## wurtzite GaN [P63mc], Ca on Ga's site next to Sc on Ga's site, charge 0, spin 1/2, about C1 symmetry, nucleus: N with 4 Ga at 1.92 to 1.96 Å, 2.88 Å from the atom with the most spin
DD-PBE0 on HSE06 geometries results
¹⁴N isotropic hyperfine coupling constant: 3.43 MHz
¹⁴N anisotropic hyperfine constant b (A∥ = a + 2b): 3.66 MHz
¹⁴N nuclear quadrupole coupling constant: 0.26 MHz
Voronoi spin population of the atom: 0.065 electrons